Computed values

[DFT-r2SCAN] lanthanum palladium gallium arsenide (La₂Pd₄GaAs₃) (#115): field gradient Vzz (La) = -4.30 ×10²¹ V/m², field gradient's asymmetry (La) = 0.34, quadrupole coupling size (La) = 21.4 MHz, highest NQR line (La) = 4.54 MHz, field gradient Vzz (Ga) = -7.65 ×10²¹ V/m², field gradient's asymmetry (Ga) = 0.00
[r2SCAN+rVV10] C₁₂H₁₃IN₂O₄ (#4): field gradient Vzz (I) = 105 ×10²¹ V/m², field gradient's asymmetry (I) = 0.03, quadrupole coupling size (I) = 1743 MHz, highest NQR line (I) = 523 MHz
[DFT-r2SCAN] barium ruthenium silicide (BaRu₂Si₂) (#139): field gradient Vzz (Ba) = -16.6 ×10²¹ V/m², field gradient's asymmetry (Ba) = 0.00, quadrupole coupling size (Ba) = 94.9 MHz, highest NQR line (Ba) = 47.4 MHz, field gradient Vzz (Ru) = 8.93 ×10²¹ V/m², field gradient's asymmetry (Ru) = 0.00
[DFT-r2SCAN] Sr-Rh-Al compound Sr₂Rh₂Al (#71): field gradient Vzz (Sr) = -6.61 ×10²¹ V/m², field gradient's asymmetry (Sr) = 0.22, quadrupole coupling size (Sr) = 48.8 MHz, highest NQR line (Sr) = 8.10 MHz, field gradient Vzz (Rh) = -11.1 ×10²¹ V/m², field gradient's asymmetry (Rh) = 0.27